According to r2SCAN+D3(BJ), Mo$_3$TiS$_7$Te in Pm has a mean distance from the Ti site to its 6 nearest neighbours of 2.426 Å.
At the rev-vdW-DF2 level, Ti$_2$VS$_3$Se$_3$ in Cm shows a mean distance from the Ti site to its 6 nearest neighbours of 2.514 Å.
At the r2SCAN+D3(BJ) level, TiMo3Se6Te2 in Cm shows a mean distance from the Ti site to its 6 nearest neighbours of 2.646 Å.
According to r2SCAN, ordered TiSe$_{0.75}$S$_{0.25}$ in C2 has a mean distance from the Ti site to its 6 nearest neighbours of 2.570 Å.
According to r2SCAN+rVV10, TiSn$_3$S$_4$Se$_4$ in Pm has a mean distance from the Ti site to its 6 nearest neighbours of 2.540 Å.
At the r2SCAN+D3(BJ) level, Ti$_2$ReSSe$_5$ in Cm shows a mean distance from the Ti site to its 6 nearest neighbours of 2.533 Å.